Computed values

[DFT-r2SCAN] TlGaCl4 in I41/a, #88: cell volume per atom = 29.8 Å^3/atom